Computed values

Calculations on the (010) surface plane of alumotantite (AlO4Ta) with r2SCAN+rVV10 yield a surface formation energy of 1.63 J/m².

With r²SCAN, we obtain for the (211) As4GeSiZn2 surface (space group I-4, tetragonal) a surface formation energy of 0.81 J/m².

With r2SCAN+rVV10, we obtain for the (101) surface plane of indium tin telluride In4SnTe7 (space group Pmn2_1, orthorhombic) a surface formation energy of 0.37 J/m².

With r²SCAN, we obtain for the (011) α'-O4SiSr2 surface (space group Pnma, orthorhombic) a surface formation energy of 0.94 J/m².

Calculations on the (131) surface plane of chromium boride Cr2B3 (space group Cmcm, orthorhombic) with r²SCAN yield a surface formation energy of 2.35 J/m².

With r²SCAN, we obtain for the (310) surface of Ti8ON3 (space group Cmmm) a surface formation energy of 2.28 J/m².

With r2SCAN+rVV10, we obtain for the (21-30) intermetallic In2Bi surface (space group P6_3/mmc, hexagonal) (remark: perhaps lowered by a distortion) a surface formation energy of 0.48 J/m².

With r²SCAN, we obtain for the (211) intermetallic YZrFe4 surface (space group F-43m, cubic) a surface formation energy of 2.00 J/m².

With r2SCAN+rVV10, we obtain for the (110) surface of AgZn2InS4 (space group I-42m) a surface formation energy of 0.62 J/m².

Calculations on the (001) surface of BaZnCl4 (space group Pbcn) with r2SCAN+rVV10 yield a surface formation energy of 0.31 J/m².

With r2SCAN+rVV10, we obtain for the (11-23) surface of CdIn4As4Se (space group R3m) a surface formation energy of 0.74 J/m².

With r²SCAN, we obtain for the (101) surface of Sc5S7 (space group C2/m) a surface formation energy of 0.64 J/m².

Calculations on the (010) NbO5Sb surface (space group C2/c, monoclinic) with r²SCAN yield a surface formation energy of 0.94 J/m².

Calculations on the (111) surface of Ni3Si (space group Pm-3m) (no spin) with r2SCAN+rVV10 yield a surface formation energy of 2.50 J/m².

With r²SCAN, we obtain for the (010) surface plane of strontium gadolinium bismuth oxide Sr2GdBiO6 (space group P2_1/c, monoclinic) a surface formation energy of 1.17 J/m².

Calculations on the (001) surface plane of lanthanum manganese germanide LaMn6Ge6 (space group Cmmm, orthorhombic) with r²SCAN yield a surface formation energy of 1.01 J/m².

With r²SCAN, we obtain for the (331) surface of Pd7Cu (space group Fm-3m) a surface formation energy of 1.76 J/m².

Calculations on the (301) intermetallic TcIr4 surface (space group I4/m, tetragonal) with r²SCAN yield a surface formation energy of 3.13 J/m².

Calculations on the (100) surface plane of aluminum molybdenum oxide AlMoO3 (space group C2/c, monoclinic) with r2SCAN+U yield a surface formation energy of 1.64 J/m².

With r²SCAN, we obtain for the (100) Mg3SSe2 surface (space group Cmc2_1, orthorhombic) a surface formation energy of 0.53 J/m².

With r2SCAN+rVV10, we obtain for the (001) La2O5Si surface (space group C2/c, monoclinic) a surface formation energy of 1.15 J/m².

With r²SCAN, we obtain for the (10-1) surface plane of gallium selenide Ga2Se5 (space group C2/m, monoclinic) a surface formation energy of 0.04 J/m².

Calculations on the (100) Cu2NaPSe4 surface (space group I-42m, tetragonal) with r²SCAN (remark: perhaps lowered by a distortion) yield a surface formation energy of 0.26 J/m².

With r²SCAN, we obtain for the (010) CdHg2SeTe2 surface (space group Imm2, orthorhombic) a surface formation energy of 0.14 J/m².